At the DFT-r2SCAN level, a Ga atom (bonded to 4 O; 3.11 Å from the defect) at an O vacancy (charge +2; the missing O was bonded to 1 Ga and 3 Zn; nearest metals Zn at 2.2 Å, Ga at 2.3 Å, Zn at 2.5 Å, Zn at 2.6 Å and Ga at 3.1 Å) in amorphous In-Ga-Zn oxide (In:Ga:Zn = 1:3:6) (remark: not checked against measurements; a learned potential made the glass; includes a lasting rearrangement of the glass; without the cell's charged background, about 0.2 eV higher per unit of positive charge; with the core hole its sign may differ) shows a ΔEB(Ga 1s, initial state) with respect to the pristine-film Ga average of 0.27 eV and a Ga 1s binding energy shift without final-state effects, relative to the same atom in the absence of the defect of -0.16 eV. According to DFT-r2SCAN, a Ga atom (bonded to 4 O; 3.10 Å from the defect) at an O vacancy holding one H (charge -1; as H on metal; the missing O was bonded to 1 Ga and 3 Zn; nearest metals Zn at 1.8 Å, Zn at 1.9 Å, Zn at 1.9 Å, Ga at 2.3 Å and Zn at 3.2 Å) in amorphous ternary oxide containing gallium and zinc in a mole ratio of 1 to 2 (remark: not checked against measurements; a learned potential made the glass; metals trap two of the electrons, and in HSE06 such forms are almost never as stable as charge +1; without the cell's charged background, about 0.2 eV higher per unit of positive charge; with the core hole its sign may differ) has a ΔEB(Ga 1s, initial state) with respect to the pristine-film Ga average of -0.05 eV and a Ga 1s binding energy shift without final-state effects, relative to the same atom in the absence of the defect of -0.08 eV. According to DFT-r2SCAN, a Ga atom (bonded to 5 O; 3.94 Å from the defect) at interstitial H (charge -1; as a hydroxyl; nearest metals Zn at 2.5 Å, Zn at 2.5 Å, Zn at 3.3 Å, Zn at 3.4 Å and Zn at 3.6 Å) in amorphous ternary oxide containing gallium and zinc in a mole ratio of 1 to 5 (remark: not checked against measurements; a learned potential made the glass; it may ionize in a larger cell; metals trap two of the electrons, and in HSE06 such forms are almost never as stable as charge +1; without the cell's charged background, about 0.2 eV higher per unit of positive charge; with the core hole its sign may differ) has a ΔEB(Ga 1s, initial state) with respect to the pristine-film Ga average of 0.12 eV and a Ga 1s binding energy shift without final-state effects, relative to the same atom in the absence of the defect of -0.03 eV. According to DFT-r2SCAN, a Ga atom (bonded to 4 O; 3.97 Å from the defect) at an O vacancy (charge +2; the missing O was bonded to 1 In and 2 Ga; nearest metals Ga at 2.5 Å, In at 2.7 Å, In at 3.4 Å, Ga at 3.6 Å and Ga at 3.7 Å) in amorphous In-Ga oxide (In:Ga = 1:5) (remark: not checked against measurements; a learned potential made the glass; includes a lasting rearrangement of the glass; without the cell's charged background, about 0.2 eV higher per unit of positive charge; with the core hole its sign may differ) has a ΔEB(Ga 1s, initial state) with respect to the pristine-film Ga average of -0.14 eV and a Ga 1s binding energy shift without final-state effects, relative to the same atom in the absence of the defect of 0.31 eV. According to DFT-r2SCAN, a Ga atom (neighbours O at 1.87, 1.88 and 1.91 Å; H at 1.55 Å; nearest metal Ga at 3.17 Å; 1.56 Å from the defect) at an O vacancy holding one H (charge +1; as H on metal; the missing O was bonded to 2 In and 2 Ga; nearest metals Ga at 1.8 Å, Ga at 2.6 Å, In at 2.7 Å, Ga at 3.5 Å and Ga at 3.5 Å) in amorphous ternary oxide containing indium and gallium in a mole ratio of 2 to 1 (remark: not checked against measurements; a learned potential made the glass; includes a lasting rearrangement of the glass; without the cell's charged background, about 0.2 eV higher per unit of positive charge; with the core hole its sign may differ) has a ΔEB(Ga 1s, initial state) with respect to the pristine-film Ga average of 0.27 eV and a Ga 1s binding energy shift without final-state effects, relative to the same atom in the absence of the defect of -0.23 eV. At the DFT-r2SCAN level, a Ga atom (bonded to 5 O and 1 H; to 5 O without the defect; 1.90 Å from the defect) at an O vacancy with one H 2.2 Å away (charge -1; as H on metal; the missing O was bonded to 1 In, 1 Ga and 1 Zn; the metals nearest to the vacant site are In at 1.6 Å, Ga at 1.7 Å, Zn at 2.5 Å, Zn at 2.7 Å and Ga at 3.7 Å) in InGaZnO4 in the amorphous state (remark: not checked against measurements; a learned potential made the glass; metals trap two of the electrons, and in HSE06 such forms are almost never as stable as charge +1; without the cell's charged background, about 0.2 eV higher per unit of positive charge; with the core hole its sign may differ) shows a ΔEB(Ga 1s, initial state) with respect to the pristine-film Ga average of 0.17 eV and a Ga 1s binding energy shift without final-state effects, relative to the same atom in the absence of the defect of -0.31 eV. According to DFT-r2SCAN, a Ga atom (bonded to 5 O; to 6 O without the defect; 2.22 Å from the defect) at an O vacancy with one H 3.9 Å away (charge -1; as H on metal; the missing O was bonded to 2 Ga and 1 Zn; the metals nearest to the vacant site are Zn at 1.2 Å, Ga at 1.8 Å, Ga at 2.2 Å, Zn at 3.1 Å and Zn at 3.6 Å) in amorphous oxide with a metal composition of In:Ga:Zn = 1:3:2 (remark: not checked against measurements; a learned potential made the glass; metals trap two of the electrons, and in HSE06 such forms are almost never as stable as charge +1; includes a lasting rearrangement of the glass; without the cell's charged background, about 0.2 eV higher per unit of positive charge; with the core hole its sign may differ) has a ΔEB(Ga 1s, initial state) with respect to the pristine-film Ga average of -0.02 eV and a Ga 1s binding energy shift without final-state effects, relative to the same atom in the absence of the defect of -0.06 eV. At the DFT-r2SCAN level, a Ga atom (bonded to 4 O; 2.63 Å from the defect) at interstitial H (charge -1; as a hydroxyl; nearest metals Ga at 2.4 Å, Ga at 2.5 Å, Ga at 2.6 Å, Ga at 3.1 Å and Ga at 3.2 Å) in amorphous ternary oxide containing gallium and zinc in a mole ratio of 5 to 1 (remark: not checked against measurements; a learned potential made the glass; metals trap two of the electrons; includes a lasting rearrangement of the glass; without the cell's charged background, about 0.2 eV higher per unit of positive charge; with the core hole its sign may differ) shows a ΔEB(Ga 1s, initial state) with respect to the pristine-film Ga average of 0.18 eV and a Ga 1s binding energy shift without final-state effects, relative to the same atom in the absence of the defect of 0.14 eV. At the DFT-r2SCAN level, a Ga atom (bonded to 4 O; 2.71 Å from the defect) at an O vacancy holding one H (charge -1; as H on metal; the missing O was bonded to 2 Ga and 1 Zn; nearest metals Ga at 1.2 Å, Ga at 1.8 Å, Zn at 2.1 Å, Ga at 3.4 Å and Ga at 3.7 Å) in amorphous ternary oxide containing gallium and zinc in a mole ratio of 1 to 1 (remark: not checked against measurements; a learned potential made the glass; metals trap two of the electrons; without the cell's charged background, about 0.2 eV higher per unit of positive charge; with the core hole its sign may differ) shows a ΔEB(Ga 1s, initial state) with respect to the pristine-film Ga average of 0.26 eV and a Ga 1s binding energy shift without final-state effects, relative to the same atom in the absence of the defect of -0.26 eV. At the DFT-r2SCAN level, a Ga atom (bonded to 5 O; to 6 O without the defect; 2.20 Å from the defect) at an O vacancy (charge 0; the missing O was bonded to 2 In and 2 Ga; nearest metals Ga at 1.6 Å, In at 2.0 Å, In at 2.2 Å, Ga at 2.2 Å and Zn at 3.5 Å) in amorphous oxide with a metal composition of In:Ga:Zn = 2:3:1 (remark: not checked against measurements; a learned potential made the glass; with the core hole its sign may differ) shows a ΔEB(Ga 1s, initial state) with respect to the pristine-film Ga average of -0.06 eV and a Ga 1s binding energy shift without final-state effects, relative to the same atom in the absence of the defect of 0.28 eV. According to DFT-r2SCAN, a Ga atom (bonded to 4 O; 3.72 Å from the defect) at an O vacancy (charge +2; the missing O was bonded to 3 Ga and 1 Zn; nearest metals Ga at 2.4 Å, Ga at 2.4 Å, Ga at 2.5 Å, Zn at 2.7 Å and Zn at 3.0 Å) in amorphous Ga-Zn oxide (Ga:Zn = 2:1) (remark: not checked against measurements; a learned potential made the glass; includes a lasting rearrangement of the glass; without the cell's charged background, about 0.2 eV higher per unit of positive charge; with the core hole its sign may differ) has a ΔEB(Ga 1s, initial state) with respect to the pristine-film Ga average of -0.20 eV and a Ga 1s binding energy shift without final-state effects, relative to the same atom in the absence of the defect of -0.36 eV. According to DFT-r2SCAN, a Ga atom (bonded to 6 O; 3.39 Å from the defect) at an O vacancy (charge +2; the missing O was bonded to 4 In; nearest metals In at 2.5 Å, In at 2.6 Å, In at 2.7 Å, In at 2.8 Å and Ga at 2.9 Å) in amorphous In-Ga oxide (In:Ga = 3:1) (remark: not checked against measurements; a learned potential made the glass; without the cell's charged background, about 0.2 eV higher per unit of positive charge; with the core hole its sign may differ) has a ΔEB(Ga 1s, initial state) with respect to the pristine-film Ga average of -0.09 eV and a Ga 1s binding energy shift without final-state effects, relative to the same atom in the absence of the defect of 0.06 eV.